Calculated properties

According to DFT-r2SCAN, O6 Se2 Te1 in P2_1/c (remark: has imaginary modes) has a most imaginary phonon frequency of -186 cm-1 and a max. phonon frequency of 824 cm-1. At the r2SCAN+U level, strontium cobalt tantalum oxide (Sr3Co2TaO9) in C2 (remark: has imaginary modes) shows a most imaginary phonon frequency of -185 cm-1, a max. phonon frequency of 849 cm-1 and a highest long-wavelength LO phonon frequency ωLO of 849 cm-1. At the r2SCAN+U level, rhombohedral lanthanum ferrite in R-3c (remark: has imaginary modes) shows a most imaginary phonon frequency of -22 cm-1 and a max. phonon frequency of 685 cm-1. According to r2SCAN+rVV10, Ag2HgGeSe3S in Cm (remark: has imaginary modes) has a most imaginary phonon frequency of -12 cm-1. At the r2SCAN+rVV10 level, manganese niobium sulfide (Mn2NbS6) in C2/m (remark: has imaginary modes) shows a most imaginary phonon frequency of -46 cm-1 and a max. phonon frequency of 401 cm-1. According to DFT-r2SCAN, BaTeO3 in P21/m (remark: has imaginary modes) has a most imaginary phonon frequency of -37 cm-1, a max. phonon frequency of 763 cm-1 and a highest long-wavelength LO phonon frequency ωLO of 763 cm-1. According to DFT-r2SCAN, AuSbF6 in Fm-3m (remark: has imaginary modes) has a most imaginary phonon frequency of -36 cm-1, a max. phonon frequency of 649 cm-1 and a highest long-wavelength LO phonon frequency ωLO of 645 cm-1. At the DFT-r2SCAN level, Sr3OsO6 in P-1 (remark: has imaginary modes) shows a most imaginary phonon frequency of -45 cm-1. According to r2SCAN+U, dicalcium manganate (Ca2MnO4) in I4/mmm (remark: has imaginary modes) has a most imaginary phonon frequency of -129 cm-1, a max. phonon frequency of 888 cm-1 and a highest long-wavelength LO phonon frequency ωLO of 821 cm-1. According to r2SCAN+rVV10, arsenic monoselenide (AsSe) in P-3m1 (remark: has imaginary modes) has a most imaginary phonon frequency of -48 cm-1. At the DFT-r2SCAN level, La2HfN2Se2 in I4/mmm (remark: has imaginary modes) shows a most imaginary phonon frequency of -163 cm-1, a max. phonon frequency of 814 cm-1 and a highest long-wavelength LO phonon frequency ωLO of 625 cm-1. According to DFT-r2SCAN, indium hafnium fluoride (InHfF5) in P2_1/c (remark: has imaginary modes) has a most imaginary phonon frequency of -13 cm-1 and a max. phonon frequency of 636 cm-1. At the DFT-r2SCAN level, copper scandium fluoride (Cu2ScF8) in C2/m (remark: has imaginary modes) shows a most imaginary phonon frequency of -70 cm-1. According to r2SCAN+U, SFRO (Sr2FeReO6) in C2/m (remark: has imaginary modes) has a most imaginary phonon frequency of -231 cm-1. According to DFT-r2SCAN, lanthanum titanium oxide (La2Ti3O9) in C2/m (remark: has imaginary modes) has a most imaginary phonon frequency of -122 cm-1, a max. phonon frequency of 893 cm-1 and a highest long-wavelength LO phonon frequency ωLO of 890 cm-1. At the DFT-r2SCAN level, As1 Cr1 O1 Si1 in P4/nmm (remark: has imaginary modes) shows a most imaginary phonon frequency of -46 cm-1 and a max. phonon frequency of 594 cm-1. According to r2SCAN+rVV10, In1 Sb1 Se3 in Cmc2_1 (remark: has imaginary modes) has a most imaginary phonon frequency of -11 cm-1 and a max. phonon frequency of 225 cm-1. At the DFT-r2SCAN level, F1 Ni1 Sb1 in Pmmn (remark: has imaginary modes) shows a most imaginary phonon frequency of -38 cm-1 and a max. phonon frequency of 395 cm-1. At the DFT-r2SCAN level, B3 H16 Li3 N2 in P2_1 (remark: has imaginary modes) shows a most imaginary phonon frequency of -83 cm-1, a max. phonon frequency of 3496 cm-1 and a highest long-wavelength LO phonon frequency ωLO of 3496 cm-1. According to DFT-r2SCAN, Br1 C2 N2 Ni1 Rb1 in I4/mmm (remark: has imaginary modes) has a most imaginary phonon frequency of -18 cm-1 and a max. phonon frequency of 2233 cm-1. According to r2SCAN+U, Ag2MnF6 in P42/mnm (remark: has imaginary modes) has a most imaginary phonon frequency of -27 cm-1 and a max. phonon frequency of 622 cm-1. According to DFT-r2SCAN, lead zirconate (PbZrO3) in R-3c (remark: has imaginary modes) has a most imaginary phonon frequency of -80 cm-1 and a max. phonon frequency of 781 cm-1. At the DFT-r2SCAN level, Ca1 O4 Sr1 in C2/m (remark: has imaginary modes) shows a most imaginary phonon frequency of -62 cm-1 and a max. phonon frequency of 926 cm-1. At the r2SCAN+rVV10 level, tin selenide (Sn3Se4) in C2/m (remark: has imaginary modes) shows a most imaginary phonon frequency of -49 cm-1 and a max. phonon frequency of 192 cm-1.